* baddeleyite-type hafnium dioxide, pair made of F in an interstitial position and F on the O site, charge -1, spin 1/2, on the O site with 3 Hf at a mean 2.08 Å, about C1 symmetry, nucleus: Hf with 7 O at 2.05 to 2.26 Å, 3.42 Å from the atom with the most spin: DD-PBE0 on HSE06 geometries (remark: hardly checked against measurements for such a metal; the orbital term is left out, and may be large; the isotropic part lacks core polarization) isotropic component of the ¹⁷⁷Hf hyperfine tensor 22.3 MHz, ¹⁷⁷Hf dipolar HFC A_dip (A∥ = A_iso + 2A_dip) -0.57 MHz